r2SCAN+rVV10 gives triclinic SrS5O16 (space group P1) a magnetic moment of 0.00 μB per atom.
the Bethe-Salpeter equation (on r2SCAN's bands) predicts that monoclinic K2TiS3 (space group C2/c) has a binding energy of the lowest singlet exciton by the Bethe-Salpeter equation of 0.627 eV, a height of the first bright exciton above the lowest singlet of 0.000 meV, a separation of the lowest singlet from the first that isn't dark of 0.000 meV, a total oscillator strength of the first bright exciton of 0.97 per nm³, a best-polarised oscillator strength of the first bright exciton of 2.9 per nm³ and a height of the lowest singlet exciton above the lowest triplet of 74.9 meV.
DFT-r2SCAN predicts that tetragonal Li3MgPd2Si2 (space group P-4m2) has a magnetic moment of 0.00 μB per atom.
DFT-r2SCAN gives monoclinic Y2Mo3Sn4 (space group P2_1/c) (wavelength: 190, thickness: 10) a least plasma energy over polarisations of 1.35 eV, a ratio of the second-greatest to the greatest of the three principal plasma energies of 0.93, a reflectance at 190 nm of 46 %, a plasmonic quality −ε1/ε2 at 190 nm of 0.19, a lightness L* of 75 and a redness a* of -1.